First-principles data

At the r²SCAN+U level, CrMn$_3$O$_8$ in P6$_3$mc (temp. 300 K) shows a lattice thermal conductivity (a) of 22 W/(m K), a lattice thermal conductivity (b) of 22 W/(m K) and a lattice thermal conductivity (c) of 20 W/(m K).
According to r²SCAN+rVV10, BaMgMnTe$_3$ in Cmcm (temp. 300 K) has a lattice thermal conductivity (a) of 1.6 W/(m K), a lattice thermal conductivity (b) of 1.0 W/(m K) and a lattice thermal conductivity (c) of 0.72 W/(m K).
According to r²SCAN+U, BaCoO$_5$Sr$_2$ in I4/mcm (temp. 300 K) has a lattice thermal conductivity of 2.1 W/(m K), an isotopically pure lattice thermal conductivity of 2.1 W/(m K), a lattice thermal conductivity in 100 nm grains of 1.8 W/(m K), a lattice thermal diffusivity of 0.90 mm²/s, an isochoric heat capacity of 2.29 MJ/(m³ K) and a heat capacity weighted anharmonic linewidth percent of frequency of 3.3.
According to r²SCAN+rVV10, ordered BaSe$_{0.25}$S$_{0.75}$ in P2/m (temp. 300 K) has a lattice thermal conductivity of 3.9 W/(m K), an isotopically pure lattice thermal conductivity of 3.9 W/(m K), a lattice thermal conductivity in 100 nm grains of 2.5 W/(m K), a lattice thermal diffusivity of 3.2 mm²/s, an isochoric heat capacity of 1.21 MJ/(m³ K) and a heat capacity weighted anharmonic linewidth percent of frequency of 2.4.
According to r²SCAN, Cr$_5$NiS$_8$ in P2/m (temp. 600 K) (remark: metallic, and in good metals electrons carry most of the heat; the lattice part leaves out scattering by electrons, so may be too high) has a lattice thermal conductivity of 2.6 W/(m K), an isotopically pure lattice thermal conductivity of 2.6 W/(m K), a lattice thermal conductivity in 100 nm grains of 2.1 W/(m K), a lattice thermal diffusivity of 1.1 mm²/s, an isochoric heat capacity of 2.41 MJ/(m³ K) and a heat capacity weighted anharmonic linewidth percent of frequency of 3.4.
At the r²SCAN level, Eu$_2$FeH$_6$ in Fm$\bar{3}$m (temp. 300 K) shows a lattice thermal conductivity of 13 W/(m K), an isotopically pure lattice thermal conductivity of 13 W/(m K), a lattice thermal conductivity in 100 nm grains of 6.3 W/(m K), a lattice thermal diffusivity of 7.0 mm²/s, an isochoric heat capacity of 1.83 MJ/(m³ K) and a heat capacity weighted anharmonic linewidth percent of frequency of 2.3.
According to r²SCAN+rVV10, K3ScP2 in Ibam (at 600 K) has a lattice thermal conductivity of 0.78 W/(m K), an isotopically pure lattice thermal conductivity of 0.78 W/(m K), a lattice thermal conductivity in 100 nm grains of 0.71 W/(m K), a lattice thermal diffusivity of 0.60 mm²/s, an isochoric heat capacity of 1.31 MJ/(m³ K) and a heat capacity weighted anharmonic linewidth percent of frequency of 7.8.
According to r²SCAN+rVV10, BiSbSr$_2$Zn in Cmc2$_1$ (temp. 600 K) has a lattice thermal conductivity (a) of 0.82 W/(m K), a lattice thermal conductivity (b) of 0.49 W/(m K) and a lattice thermal conductivity (c) of 0.56 W/(m K).
According to r²SCAN, melilite-type Ge$_2$OS$_6$Sr$_2$Zn (temp. 600 K) has a lattice thermal conductivity of 1.1 W/(m K), an isotopically pure lattice thermal conductivity of 1.1 W/(m K), a lattice thermal conductivity in 100 nm grains of 0.88 W/(m K), a lattice thermal diffusivity of 0.61 mm²/s, an isochoric heat capacity of 1.74 MJ/(m³ K) and a heat capacity weighted anharmonic linewidth percent of frequency of 5.5.
At the r²SCAN level, AlBaN$_7$O$_2$Si$_5$ in P1 (temp. 300 K) shows a lattice thermal conductivity of 7.0 W/(m K), an isotopically pure lattice thermal conductivity of 7.0 W/(m K), a lattice thermal conductivity in 100 nm grains of 5.9 W/(m K), a lattice thermal diffusivity of 3.5 mm²/s, an isochoric heat capacity of 1.99 MJ/(m³ K) and a heat capacity weighted anharmonic linewidth percent of frequency of 0.92.
According to r²SCAN, Y2O2Se in P-3m1 (at 300 K) has a lattice thermal conductivity of 15 W/(m K), an isotopically pure lattice thermal conductivity of 16 W/(m K), a lattice thermal conductivity in 100 nm grains of 9.6 W/(m K), a lattice thermal diffusivity of 7.3 mm²/s, an isochoric heat capacity of 2.05 MJ/(m³ K) and a heat capacity weighted anharmonic linewidth percent of frequency of 1.1.
According to r²SCAN, Ni$_4$Sb$_4$Ti$_3$ in I$\bar{4}$2m (temp. 600 K) has a lattice thermal conductivity (a) of 5.5 W/(m K), a lattice thermal conductivity (b) of 5.5 W/(m K) and a lattice thermal conductivity (c) of 5.3 W/(m K).